First-principles data

ordered Hf0.5Zr0.5 (space group P-6m2), (11-20) slab, 4.8 Å thick
functional: WC
density of electronic states g(E) within roughly 0.2 eV on either side of the Fermi level: 1.254 states/eV per atom

cubic dimagnesium stannide, (111) slab, 11.7 Å thick
functional: PBEsol+D3(BJ)
CBM depth below vacuum: 3.2 eV

In2AlBP4 (space group Cm)
functional: DFT (PBEsol)
ΔHf: -0.1 eV atom⁻¹

NaBiTe2 (space group R3m), (11-20) slab, 7.9 Å thick
functional: PBE0@PBE
calculated minimum direct energy gap: 2.212 eV

MgSnSb2 (space group R3m)
functional: r2SCAN+rVV10
density of electronic states g(E) within roughly 0.4 eV on either side of the Fermi level: 0.156 states/eV per atom

ordered Ga0.8Al0.2P0.2As0.8 (space group I-4m2), (100) slab, 6.0 Å thick
functional: DFT (PBEsol)
⟨dNN⟩: 2.416 Å
vertical distance between the film's topmost and bottommost nuclei: 4.511 Å
minimum atomic pair distance r_min: 2.355 Å

MoAlB MAB phase, (001) slab, 7.7 Å thick
functional: DFT (PBE)
density of electronic states g(E) within roughly 0.2 eV on either side of the Fermi level: 0.501 states/eV per atom

zinc-blende cadmium monosulfide (space group F-43m)
functional: DFT-LDA
remark: doubtful
ε∞ (isotropic average): 7.088
mean long-wavelength refractive index: 2.662
measured: electronic permittivity 5.27 (zincblende), refractive index 2.5 (hawleyite, at 589 nm)

MgPbHfTiO6 (space group R3m)
functional: DFT (PBE)
ΔHf: -2.6 eV atom⁻¹

TiSiC2 (space group P63mc), (10-10) slab, 8.3 Å thick
functional: DFT (PBE)
ionization potential (IP): 3.3 eV

chalcopyrite CuBS2, (110) slab, 5.3 Å thick
functional: DFT (PBE)
CBM depth below vacuum: 4.4 eV

LiCd, slab model of the (111) surface, with a thickness of about 8 Å
functional: DFT (PBEsol)
calculated Eg: 0.0 eV